First-principles data

crystal & system & theory & remark & change in the vacuum level from the unmodified surface, with potentials aligned deep in the slab [eV] \\
\hline
initially bare GaAs(110), after adsorbing 5.9 Br per nm² & 1.35 nm² cell & r2SCAN+rVV10 & a rebuilt layer, which a real surface needn't reach; this method missed its lab check on level shifts & 1.12 \\
clean SrO-terminated tetragonal SrTiO$_3$(001) surface after substitution of 0.8 O nm⁻² by 2 Br each & A = 1.21 nm² per surface cell & r2SCAN+rVV10 & - & 1.86 \\
germanium (111) surface, fully chlorine-terminated with one Cl per top Ge atom, after adsorbing 3.2 Cl per nm² & A = 1.25 nm² per surface cell & rev-vdW-DF2//r2SCAN+rVV10 & a rebuilt layer, which a real surface needn't reach; r2SCAN+rVV10 missed its lab check on level shifts & 0.27 \\
diamond(111), with one H on each top C atom, after replacing 13.7 H per nm² by F & A = 0.88 nm² per surface cell & r2SCAN+rVV10 & this method missed its lab check on level shifts & 3.71 \\
initially bare α-MoO$_3$(010) slab carrying 3.1 adsorbed HCl per nm² & A = 1.29 nm² per surface cell & r2SCAN+rVV10 & a rebuilt layer, which a real surface needn't reach; the slab may be too thin & -1.10 \\
4H-SiC(000-1):H (one H per top C atom) following adsorption of 2.0 O per square nanometre & A = 0.98 nm² per surface cell & rev-vdW-DF2//r2SCAN+rVV10 & a rebuilt layer, which a real surface needn't reach; on the hexagonally stacked one of this polytype's two terraces; r2SCAN+rVV10 missed its lab check on level shifts & 0.52 \\
pristine a-Al$_2$O$_3$ after substitution of S for 14.4 O/nm² & A = 1.11 nm² per surface cell & HSE06//r2SCAN+rVV10 & a rebuilt layer, which a real surface needn't reach; one patch of a glass that a learned potential made; the slab may be too thin & 1.15 \\
GaN(0001), with NH2 on three in four of the top Ga atoms and NH3 on the rest, after adsorbing 3.8 HF per nm² & 1.05 nm² cell & rev-vdW-DF2//r2SCAN+rVV10 & the polar slab has an unscreened field & 0.21 \\
β-Si$_3$N$_4$(10-10) with 4.5 NH$_2$ and 4.5 NH per nm², after replacing 0.8 NH$_2$ per nm² by F & A = 1.32 nm² per surface cell & HSE06//r2SCAN+rVV10 & - & 0.23 \\
a rearranged form of amorphous SiO2 with free OH, after adsorbing 1.4 HCl per nm² & 1.45 nm² cell & HSE06//r2SCAN+rVV10 & a rebuilt layer, which a real surface needn't reach; one patch of a glass that a learned potential made & -0.06 \\
initially bare Si$_{0.5}$Ge$_{0.5}$(100)-p(2×2) with buckled dimers after adsorption of 4.9 Cl per nm² & A = 1.23 nm² per surface cell & r2SCAN+rVV10 & one random arrangement of the alloy; this method missed its lab check on level shifts & 0.84 \\
initially bare InP(110), after adsorbing 1.4 N per nm² & 1.47 nm² cell & rev-vdW-DF2//r2SCAN+rVV10 & a rebuilt layer, which a real surface needn't reach; r2SCAN+rVV10 missed its lab check on level shifts; this coverage is unstable against its neighbours, or a lower structure was missed & 0.29 \\